Simulation summary

r²SCAN+rVV10//rev-vdW-DF2 gives the reaction MoH2Cp2(g) + 6 O3(g) → Mo(s) + 8 CO2(g) + 2 CO(g) + 6 H2(g) (remark: this method missed its lab check, putting depositions too far uphill) an electronic reaction energy of -43.98 eV, a reaction free energy with each gas at 1 bar (200 °C) of -50.36 eV, a reaction free energy with each gas at 1 bar (300 °C) of -51.55 eV and a reaction free energy with each gas at 1 bar (400 °C) of -52.73 eV.